Calculated properties

* BN [F-43m], B on N's site, charge 0, spin 1, about Cs symmetry, nucleus: B with 4 N at 1.56 to 1.57 Å, 3.97 Å from the atom with the most spin, mean of 4 alike: r2SCAN on HSE06 geometries (remark: the ground state is unsure) ¹¹B quadrupolar coupling constant CQ 0.14 MHz, spin-up minus spin-down electron count in the atom's Voronoi cell 0.014 electrons